Simulation summary

## F5GaNi (No. 71)
MACE-MPA-0 (machine-learned potential) results
mean atomic volume: 12.7 Å³/atom